{"compound": "CaAg3Zn", "space_group": "I4mm", "method": "DFT (r2SCAN)", "ε_2^inter(0.5 eV)": 97, "ε_2^inter(0.75 eV)": 44, "ε_2^inter(1 eV)": 28, "ε_2^inter(1.25 eV)": 20, "ε_2^inter(1.5 eV)": 13, "ε_2^inter(2 eV)": 8.1}
{"compound": "NiPtCuAl", "space_group": "F-43m", "method": "DFT (r2SCAN)", "ε_2^inter(0.5 eV)": 47, "ε_2^inter(0.75 eV)": 20, "ε_2^inter(1 eV)": 17, "ε_2^inter(1.25 eV)": 18, "ε_2^inter(1.5 eV)": 18, "ε_2^inter(2 eV)": 13}
{"compound": "IrMn3", "space_group": "Pmmn, #59", "method": "DFT (r2SCAN)", "ε_2^inter(0.5 eV)": 59, "ε_2^inter(0.75 eV)": 39, "ε_2^inter(1 eV)": 41, "ε_2^inter(1.25 eV)": 32, "ε_2^inter(1.5 eV)": 28, "ε_2^inter(2 eV)": 22}
{"compound": "BiHf", "space_group": "P213, #198", "method": "DFT (r2SCAN)", "ε_2^inter(3 eV)": 19, "ε_2^inter(5 eV)": 12}
{"compound": "PdMgEu", "space_group": "Pnma, #62", "method": "DFT (r2SCAN)", "ε_2^inter(3 eV)": 8.2, "ε_2^inter(5 eV)": 3.6}
{"compound": "Ga3Rh2Ca", "space_group": "P6/mmm, #191", "method": "DFT (r2SCAN)", "ε_2^inter(3 eV)": 8.2, "ε_2^inter(5 eV)": 6.1}
{"compound": "Cu3SrS3", "space_group": "P63/m, #176", "method": "DFT (r2SCAN)", "ε_2^inter(0.5 eV)": 14, "ε_2^inter(0.75 eV)": 12, "ε_2^inter(1 eV)": 8.1, "ε_2^inter(1.25 eV)": 1.9, "ε_2^inter(1.5 eV)": 0.35, "ε_2^inter(2 eV)": 0.72}
{"compound": "FeCoS4", "space_group": "P2/m, #10", "method": "DFT (r2SCAN)", "ε_2^inter(3 eV)": 15, "ε_2^inter(5 eV)": 8.2}
{"compound": "Al2Zn2Sm", "space_group": "I4/mmm, #139", "method": "DFT (r2SCAN)", "ε_2^inter(0.5 eV)": 43, "ε_2^inter(0.75 eV)": 26, "ε_2^inter(1 eV)": 25, "ε_2^inter(1.25 eV)": 34, "ε_2^inter(1.5 eV)": 27, "ε_2^inter(2 eV)": 24}
{"compound": "Rh2Ti3", "space_group": "P4/mmm, #123", "method": "DFT (r2SCAN)", "ε_2^inter(3 eV)": 20, "ε_2^inter(5 eV)": 12}
{"compound": "Sr2IrSnN", "space_group": "P4/mmm", "method": "DFT (r2SCAN)", "ε_2^inter(0.5 eV)": 78, "ε_2^inter(0.75 eV)": 59, "ε_2^inter(1 eV)": 33, "ε_2^inter(1.25 eV)": 18, "ε_2^inter(1.5 eV)": 10, "ε_2^inter(2 eV)": 3.9}
{"compound": "Zn5Nb4", "space_group": "I4/mmm, #139", "method": "DFT (r2SCAN)", "ε_2^inter(3 eV)": 20, "ε_2^inter(5 eV)": 11}